Within HSE06, Ta2BaP2 (space group I4/mmm) is found to have a minimum optical phonon frequency ω_min at the Γ point (imaginary modes negative) of 77.09 cm⁻¹.